compound & space group & system & method & remark & result \\
\hline
CaLaSe2 & P4/mmm, No. 123 & - & LDA (VWN) & - & mean density of states in a window of roughly ±0.4 eV centred on EF 0.394 states/eV per atom \\
TiMo3Se4Te4 & P3m1, No. 156 & substitutional bismuth impurity at the selenium site (site 2 of 4), 1 of 12 replaced & PET-OMAD-S (machine-learned potential) & doubtful: it includes the strain energy of another functional's geometry & substitutional energy 1.93 eV \\
Sr3Au9Ag2 & C2/m, No. 12 & - & HSE06 & - & mean density of states in a window of roughly ±0.4 eV centred on EF 0.237 states/eV per atom \\
W3SeS4Te & Cm, No. 8 & - & vdW-DF & doubtful: it includes the strain energy of another functional's geometry & E_form -0.63 eV/atom \\
Hf4ZrSe8Te2 & Cm & sheet, 1 layer & LDA & - & calculated band gap 0.00 eV \\
Cd2ZnSeTe2 & I-4m2, No. 119 & (100) face, thickness t = 6.6 Å & r2SCAN & - & EA 3.67 eV \\
PtGaSi & - & (101) slab, ~10 Å thick, indexed on the ordered crystal's axes, outermost Ga replaced by Sn & r2SCAN & - & E_vac − EF 4.53 eV \\
ZrRh2Cu & P4/mmm, No. 123 & substitutional zinc impurity at the copper site, 1 of 8 replaced & PBEsol & - & substitutional energy -0.80 eV \\
Pd6AuAg & P4/mmm & neutral Pd-on-Ag antisite, 32-atom cell, from the pure elements & PBEsol & - & defect formation energy 0.15 eV \\
Sc5AgSe8 & I-4m2, No. 119 & substitutional lutetium impurity at the scandium site (4-fold site), 1 of 10 replaced & PBEsol & - & calculated maximum gap around the Fermi energy 1.137 eV; calculated electronic gap between occupied and empty levels 1.137 eV \\
Cd2Zn3STe4 & R3m, No. 160 & (11-20) face, thickness t = 4.3 Å & HSE06 & - & γ_surf 0.13 J/m^2 \\
Zn3Sb2O6 & P21/c & - & optB86b-vdW & - & mh* (harmonic average over directions) 3.045 m_0 \\
Pd5Sn & C2/m, No. 12 & - & PBEsol & - & E_form -0.37 eV/atom \\
TlBr & P63/mmc & (11-20) surface, 11.2 Å film & sX-LDA & - & EA 3.08 eV \\
Cu2PSe4 & I-42m, No. 121 & (101) face, thickness t = 14.5 Å & HSE06 & doubtful: it includes the strain energy of another functional's geometry & γ_surf 0.18 J/m^2 \\
In3GaAl4SbAs7 & Pm, No. 6 & - & LDA & doubtful: it includes the strain energy of another functional's geometry & E_mix (ref. In3GaAl4Sb8 and In3GaAl4As8, both Pm) 19.45 meV per atom \\